Simulation summary

indium(III) arsenide (InAs) in No. 216, under [221] uniaxial tensile stress by DFT-r2SCAN → In-As bond length (most elongated bond of this type) under a tensile strain of 0% 2.646 Å, In-As bond length (most elongated bond of this type) under a tensile strain of 1% 2.656 Å, In-As bond length (most elongated bond of this type) under a tensile strain of 2.5% 2.674 Å, In-As bond length (most elongated bond of this type) under a tensile strain of 5% 2.705 Å, In-As bond length (most elongated bond of this type) under a tensile strain of 7.5% 2.742 Å, In-As bond length (most elongated bond of this type) under a tensile strain of 10% 2.782 Å
GeSe glass, reaction Ge-Se + H2O → Ge-OH + H-Se of one molecule with one Ge-Se bond, avg. over 2 typical bond sites by r2SCAN+rVV10 (remark: barely checked against measurements; a learned potential made the glass; probably about 0.2 eV too low, to judge by coupled cluster on molecules; many such bonds gave no path; at some sites it includes the molecule's move from another atom, where it may react more easily) → ΔE‡ relative to the molecule's lowest minimum beside the bond 1.33 eV
tantalum-doped Ga₂O₃ in the α (R-3c) phase (Ta on 6.25% of Ga sites, 2.6×10²¹ Ta atoms per cm³), neutral dopants in a periodic supercell, undoped r2SCAN lattice parameters, without SOC by DFT-r2SCAN (remark: the same calculation in HSE06 missed its lab check; dopant states pin the Fermi level, so the carrier count is an estimate) → rigid-band conductivity effective mass of the pure host at the same free-electron density 0.391 m_0, unscreened plasma energy of the undoped host in the rigid-band approximation at the same electron concentration 1.68 eV
h-boron nitride, nitrogen vacancy defect next to magnesium at the boron position (VN–MgB), at the measured lattice, charge +1, spin 1/2, about Cs symmetry, nucleus: N with 3 B at 1.46 to 1.49 Å, 2.5 Å from the atom with the most spin, mean of 2 alike by r2SCAN on HSE06 geometries (remark: in a test radical the isotropic part was over 25% off the all-electron value) → isotropic part of the nitrogen-14 hyperfine tensor 2.24 MHz, ¹⁴N dipolar HFCC A_dip (A∥ = A_iso + 2A_dip) 0.53 MHz